Computed values

r²SCAN+rVV10 gives tetragonal SrBa2SiO (No. 123) a density of states at the Fermi level of 0.018 per eV per atom.
r2SCAN meta-GGA gives cubic Nb6GeSb (No. 200) a density of states at the Fermi level of 1.23 per eV per atom.
r2SCAN meta-GGA gives ScPd2Ge (Cmcm) a density of states at the Fermi level of 0.39 per eV per atom.
r2SCAN meta-GGA gives RuV3S6 (P6322) a density of states at the Fermi level of 0.23 per eV per atom.
r2SCAN meta-GGA predicts that RhIr2Si2 (P-3m1) has a density of states at the Fermi level of 0.20 per eV per atom.
r²SCAN+U predicts that Cr2(PO4)3 (R-3) has a density of states at the Fermi level of 0.26 per eV per atom.
r2SCAN meta-GGA predicts that tetragonal MgAgIn14 intermetallic (No. 123) has a density of states at the Fermi level of 0.35 per eV per atom.
r2SCAN meta-GGA predicts that Au3InSn3 (R-3) has a density of states at the Fermi level of 0.37 per eV per atom.
r2SCAN meta-GGA predicts that Ca2BiPdO6 (P21/c) has a density of states at the Fermi level of 0.23 per eV per atom.
r2SCAN meta-GGA predicts that tetragonal Ti2RhZn intermetallic (No. 123) has a density of states at the Fermi level of 0.79 per eV per atom.
r2SCAN meta-GGA predicts that Cu3AsSe4 (I-42m) has a density of states at the Fermi level of 0.23 per eV per atom.
r2SCAN meta-GGA predicts that V6CS2 (C2/m) has a density of states at the Fermi level of 0.64 per eV per atom.
r2SCAN meta-GGA predicts that cubic ruthenium rhodium copper silicide (RuRhCuSi) (No. 216) has a density of states at the Fermi level of 1.01 per eV per atom.
r2SCAN meta-GGA gives tetragonal SrTi2Pt2 intermetallic (No. 139) a density of states at the Fermi level of 0.63 per eV per atom.
r²SCAN+rVV10 predicts that tetragonal strontium yttrium palladium antimonide (Sr2YPd3Sb4) (No. 115) has a density of states at the Fermi level of 0.50 per eV per atom.
r2SCAN meta-GGA gives orthorhombic palladium tin oxide (Pd3SnO6) (No. 65) a density of states at the Fermi level of 0.35 per eV per atom.